DFT results

| crystal | space group | functional | result |
|---|---|---|---|
| PdNpI6 | C2/m, no. 12 | r2SCAN+rVV10 | average atomic basin volume of palladium from Bader analysis 19.9 Å³; average atomic basin volume of neptunium from Bader analysis 21.5 Å³; average atomic basin volume of iodine from Bader analysis 45.1 Å³ |
| FrK4F5 | C2/m, no. 12 | DFT-r2SCAN | average atomic basin volume of francium from Bader analysis 36.9 Å³; average atomic basin volume of potassium from Bader analysis 20.0 Å³; average atomic basin volume of fluorine from Bader analysis 18.3 Å³ |
| Ba2Rh2In3 | C2/m, no. 12 | DFT-r2SCAN | average atomic basin volume of barium from Bader analysis 28.4 Å³; average atomic basin volume of rhodium from Bader analysis 25.5 Å³; average atomic basin volume of indium from Bader analysis 25.7 Å³ |
| NaMn(SeO4)2 | C2/m, no. 12 | DFT-r2SCAN | average atomic basin volume of sodium from Bader analysis 8.9 Å³; average atomic basin volume of manganese from Bader analysis 7.8 Å³; average atomic basin volume of selenium from Bader analysis 8.3 Å³; average atomic basin volume of oxygen from Bader analysis 15.4 Å³ |
| Cd2PaVO6 | R3 | DFT-r2SCAN | average atomic basin volume of cadmium from Bader analysis 15.0 Å³; average atomic basin volume of protactinium from Bader analysis 15.3 Å³; average atomic basin volume of vanadium from Bader analysis 8.0 Å³; average atomic basin volume of oxygen from Bader analysis 12.8 Å³ |
| PdPt8B5 | C2/m, no. 12 | DFT-r2SCAN | average atomic basin volume of palladium from Bader analysis 15.9 Å³; average atomic basin volume of platinum from Bader analysis 16.7 Å³; average atomic basin volume of boron from Bader analysis 6.1 Å³ |
| Na2AgMnCl5 | Cmc21, no. 36 | r2SCAN+U | average atomic basin volume of sodium from Bader analysis 9.9 Å³; average atomic basin volume of silver from Bader analysis 22.4 Å³; average atomic basin volume of manganese from Bader analysis 11.5 Å³; average atomic basin volume of chlorine from Bader analysis 31.4 Å³ |
| LiAc2InS5 | Cmc21, no. 36 | DFT-r2SCAN | average atomic basin volume of lithium from Bader analysis 3.9 Å³; average atomic basin volume of indium from Bader analysis 16.6 Å³; average atomic basin volume of actinium from Bader analysis 23.8 Å³; average atomic basin volume of sulfur from Bader analysis 29.1 Å³ |
| CaSn2P2 | P63/mmc, no. 194 | r2SCAN+rVV10 | average atomic basin volume of calcium from Bader analysis 13.7 Å³; average atomic basin volume of tin from Bader analysis 35.5 Å³; average atomic basin volume of phosphorus from Bader analysis 29.1 Å³ |
| Cs2NaTl3I6 | C2/m, no. 12 | r2SCAN+rVV10 | average atomic basin volume of cesium from Bader analysis 40.2 Å³; average atomic basin volume of sodium from Bader analysis 11.4 Å³; average atomic basin volume of thallium from Bader analysis 35.5 Å³; average atomic basin volume of iodine from Bader analysis 56.2 Å³ |
| Sc2Ni3 | Immm | DFT-r2SCAN | average atomic basin volume of scandium from Bader analysis 11.2 Å³; average atomic basin volume of nickel from Bader analysis 17.4 Å³ |
| Rb3K3PuBr8 | R-3m, no. 166 | r2SCAN+U | average atomic basin volume of rubidium from Bader analysis 29.7 Å³; average atomic basin volume of potassium from Bader analysis 22.8 Å³; average atomic basin volume of plutonium from Bader analysis 25.5 Å³; average atomic basin volume of bromine from Bader analysis 46.6 Å³ |
| Sb2Se | P2/m, no. 10 | r2SCAN+rVV10 | average atomic basin volume of antimony from Bader analysis 27.2 Å³; average atomic basin volume of selenium from Bader analysis 27.4 Å³ |
| C29H20CoN2O3P | C2, no. 5 | r2SCAN+rVV10 | average atomic basin volume of nitrogen from Bader analysis 20.6 Å³; average atomic basin volume of hydrogen from Bader analysis 6.5 Å³; average atomic basin volume of cobalt from Bader analysis 10.0 Å³; average atomic basin volume of carbon from Bader analysis 11.7 Å³; average atomic basin volume of phosphorus from Bader analysis 6.2 Å³; average atomic basin volume of oxygen from Bader analysis 21.1 Å³ |
| Fe3RuIr12 | P4/mmm, no. 123 | DFT-r2SCAN | average atomic basin volume of iron from Bader analysis 9.1 Å³; average atomic basin volume of ruthenium from Bader analysis 12.2 Å³; average atomic basin volume of iridium from Bader analysis 15.2 Å³ |
| Mg7Rh | R-3m | DFT-r2SCAN | average atomic basin volume of magnesium from Bader analysis 13.1 Å³; average atomic basin volume of rhodium from Bader analysis 64.7 Å³ |
| RbU3O9 | Cmmm, no. 65 | r2SCAN+U | average atomic basin volume of rubidium from Bader analysis 32.5 Å³; average atomic basin volume of uranium from Bader analysis 14.8 Å³; average atomic basin volume of oxygen from Bader analysis 17.4 Å³ |
| C21H12F3NO3 | P-1 | r2SCAN+rVV10 | average atomic basin volume of carbon from Bader analysis 9.5 Å³; average atomic basin volume of hydrogen from Bader analysis 6.1 Å³; average atomic basin volume of oxygen from Bader analysis 16.2 Å³; average atomic basin volume of nitrogen from Bader analysis 13.9 Å³; average atomic basin volume of fluorine from Bader analysis 15.6 Å³ |
| BaNi5P3 | Cmcm, no. 63 | DFT-r2SCAN | average atomic basin volume of barium from Bader analysis 22.0 Å³; average atomic basin volume of nickel from Bader analysis 11.3 Å³; average atomic basin volume of phosphorus from Bader analysis 15.7 Å³ |
| La2SiC | P1 | DFT-r2SCAN | average atomic basin volume of lanthanum from Bader analysis 23.7 Å³; average atomic basin volume of silicon from Bader analysis 33.7 Å³; average atomic basin volume of carbon from Bader analysis 15.1 Å³ |
| LaPd4Bi4 | I4/m, no. 87 | r2SCAN+rVV10 | average atomic basin volume of lanthanum from Bader analysis 21.8 Å³; average atomic basin volume of palladium from Bader analysis 21.1 Å³; average atomic basin volume of bismuth from Bader analysis 29.4 Å³ |
| Pb3Si2B6O16 | P-1, no. 2 | DFT-r2SCAN | average atomic basin volume of lead from Bader analysis 20.6 Å³; average atomic basin volume of silicon from Bader analysis 2.7 Å³; average atomic basin volume of boron from Bader analysis 1.3 Å³; average atomic basin volume of oxygen from Bader analysis 13.7 Å³ |
| Ti3Ir5 | Cmmm, no. 65 | DFT-r2SCAN | average atomic basin volume of titanium from Bader analysis 8.5 Å³; average atomic basin volume of iridium from Bader analysis 18.3 Å³ |
| KLaSe2 | R-3m, no. 166 | r2SCAN+rVV10 | average atomic basin volume of potassium from Bader analysis 21.8 Å³; average atomic basin volume of lanthanum from Bader analysis 22.4 Å³; average atomic basin volume of selenium from Bader analysis 41.5 Å³ |
| YAgAuZn | F-43m, no. 216 | DFT-r2SCAN | average atomic basin volume of yttrium from Bader analysis 14.4 Å³; average atomic basin volume of silver from Bader analysis 21.5 Å³; average atomic basin volume of gold from Bader analysis 25.8 Å³; average atomic basin volume of zinc from Bader analysis 16.1 Å³ |
| Rb2MnCl4F2 | I4/mmm, no. 139 | r2SCAN+U+rVV10 | average atomic basin volume of rubidium from Bader analysis 26.5 Å³; average atomic basin volume of manganese from Bader analysis 7.5 Å³; average atomic basin volume of chlorine from Bader analysis 29.3 Å³; average atomic basin volume of fluorine from Bader analysis 17.4 Å³ |
| Sc6Mg5In | Cmmm, no. 65 | DFT-r2SCAN | average atomic basin volume of scandium from Bader analysis 17.2 Å³; average atomic basin volume of magnesium from Bader analysis 25.6 Å³; average atomic basin volume of indium from Bader analysis 44.5 Å³ |
| MnVF4 | Cmmm | r2SCAN+U | average atomic basin volume of manganese from Bader analysis 10.1 Å³; average atomic basin volume of vanadium from Bader analysis 10.7 Å³; average atomic basin volume of fluorine from Bader analysis 14.1 Å³ |
| CuVO(SeO3)2 | P21/c, no. 14 | r2SCAN+rVV10 | average atomic basin volume of copper from Bader analysis 9.8 Å³; average atomic basin volume of vanadium from Bader analysis 7.3 Å³; average atomic basin volume of selenium from Bader analysis 15.3 Å³; average atomic basin volume of oxygen from Bader analysis 13.6 Å³ |
| ScRhCu2 | I4/mmm, no. 139 | DFT-r2SCAN | average atomic basin volume of scandium from Bader analysis 9.6 Å³; average atomic basin volume of rhodium from Bader analysis 18.8 Å³; average atomic basin volume of copper from Bader analysis 13.7 Å³ |
| Nb2FeCo9 | P4/mmm, no. 123 | DFT-r2SCAN | average atomic basin volume of niobium from Bader analysis 12.2 Å³; average atomic basin volume of iron from Bader analysis 10.5 Å³; average atomic basin volume of cobalt from Bader analysis 11.7 Å³ |
| Zr2CoRu | P4/mmm | DFT-r2SCAN | average atomic basin volume of zirconium from Bader analysis 13.8 Å³; average atomic basin volume of cobalt from Bader analysis 17.8 Å³; average atomic basin volume of ruthenium from Bader analysis 22.6 Å³ |